DFT results

crystal  space group  system  method  remark  result
tetragonal CaO4W  -  lithium on the calcium site (Li_Ca), in the growth that favours it most  r2SCAN with HSE06 band edges  further charges may be stable  energy of formation for net charge +1 with the electron chemical potential at the VBM 3.28 eV; energy of formation for net charge 0 with the electron chemical potential at the VBM 2.57 eV; energy of formation for net charge -1 with the electron chemical potential at the VBM 3.48 eV
AgZn2AlTe4  I-42m  In on Zn's site, in the growth that favours it most  r2SCAN+rVV10 with HSE06 band edges  -  energy of formation for net charge +1 with the electron chemical potential at the VBM -0.55 eV; energy of formation for net charge -1 with the electron chemical potential at the VBM 2.74 eV
kyawthuite (BiO4Sb)  -  hydrogen interstitial defect (H_i)  r2SCAN with HSE06 band edges  -  number of unpaired electrons per defect of charge +1 0.00; number of unpaired electrons per defect of charge 0 1; number of unpaired electrons per defect of charge -1 0.00
Nb2O4Sr  Pbcm  fluorine on the oxygen site (F_O), site 4d at 0.49 0.85 0.25, in the growth that favours it most  r2SCAN with HSE06 band edges  -  energy of formation for net charge -1 with the electron chemical potential at the VBM 2.49 eV
BaCo2O8V2(101) slab  I4_1/acd  terminated by O (out of CoO2) over CoO (out of CoO2) and O, from the bulk band edges  hybrid DFT (HSE06)  -  electron affinity (EA) 3.02 eV
FeSb2Zr6(11-20) slab  P-62m  terminated by 2 Zr over FeSb2 and, on the other side, terminated by Zr over 2 Zr  DFT (r2SCAN)  -  mean specific surface energy 1.51 J/m²; average of the principal surface stresses (mean of both faces, tension positive) 0.7 N/m
RuSi2TiY(112) slab  I-4m2  terminated by Si over YTiRu  DFT (r2SCAN)  -  mean tensile surface stress (τ_11 + τ_22)/2 1.8 N/m
BaCaMgPSb  Cmc2_1  hydrogen interstitial defect (H_i), in the growth that favours it most  r2SCAN+rVV10 with HSE06 band edges  -  energy of formation for net charge +1 with the electron chemical potential at the VBM 0.45 eV; energy of formation for net charge -1 with the electron chemical potential at the VBM 1.60 eV